- TiCu3Al4 (space group P4/mmm): PBEsol bulk modulus 124 GPa